Calculated properties

electron-induced heterolytic cleavage CuF(OH) → Cu(OH)⁺ + F⁻ in the gas phase; B2GP-PLYP-D3(BJ)//ωB97X-D3(BJ) (remark: not checked against measurements); 0 K thermochemical limit for the reaction 9.29 eV
C dangling bond (backed by three C, a C on a Si site of the top layer) with added H near the interface of SiO2 on the polar faces of 4H-SiC (model 4), 1.1 Å inside 4H-SiC from interface 1, SiO₂/4H-SiC on the (0001) Si face; DFT (r2SCAN) (remark: one site in one model; a lower structure may be missing; the same calculation in HSE06 missed its lab check); ΔE_rxn of passivation by atom exchange with molecular H₂ (< 0 if exothermic, mid-gap Fermi level in 4H-SiC) -1.72 eV